DFT results

| Crystal | Space group | Functional | Hill-averaged shear modulus GH [GPa] | VRH Young's modulus [GPa] | νH | Polycrystalline P-wave velocity [km/s] | Aggregate shear-wave velocity VS [km/s] |
|---|---|---|---|---|---|---|---|
| monoclinic V₂CaBaO₇ | C2, #5 | DFT (PBEsol) | 21.57 | 58.20 | 0.349 | 5.020 | 2.418 |